{"compound": "SrSnTeO6", "space_group": "P312", "method": "hybrid DFT (HSE06)", "calculated Eg [eV]": 4.59}
{"compound": "Hg2CdTe3", "space_group": "Cc", "method": "hybrid DFT (HSE06)", "calculated Eg [eV]": 0.48}
{"compound": "Pb2P2Se6", "space_group": "P21/c", "method": "hybrid DFT (HSE06)", "calculated Eg [eV]": 2.32, "expt.": "band gap = 1.88 eV"}
{"compound": "RbPbAsO4", "space_group": "P21/m", "method": "hybrid DFT (HSE06)", "calculated Eg [eV]": 4.34}
{"compound": "MgPt3O6", "space_group": "Cmmm", "method": "r2SCAN+U", "calculated Eg [eV]": 0.54}
{"compound": "LiAlTe2", "space_group": "I-42d", "method": "HSEsol", "calculated Eg [eV]": 2.96}
{"compound": "Ca3Nb6O11", "space_group": "P-3m1", "method": "hybrid DFT (HSE06)", "calculated Eg [eV]": 1.47}
{"compound": "Mg4Se3S", "space_group": "R3m", "method": "hybrid DFT (HSE06)", "calculated Eg [eV]": 3.69}
{"compound": "AlTaO4", "space_group": "Pbcn", "method": "hybrid DFT (HSE06)", "calculated Eg [eV]": 5.02}
{"compound": "HfW2O8", "space_group": "P-3m1", "method": "hybrid DFT (HSE06)", "calculated Eg [eV]": 5.31}
{"compound": "Mg2ZnTe3", "space_group": "Cc", "method": "G0W0 with spin-orbit coupling", "calculated Eg [eV]": 3.21}
{"compound": "MnAsO4", "space_group": "P21/c", "method": "hybrid DFT (HSE06)", "calculated Eg [eV]": 3.11}